Simulation summary

Q: What does DFT (LDA) give for Ge4SSe3 in Pm (+2% uniaxial strain along [010]) (remark: doubtful: it relaxed to a cell whose proportions differ from the given one's by over 8%)?
A: The strain-induced change in total energy is 1.660 meV per atom and the uniaxial stress (tension positive) is 1.234 GPa.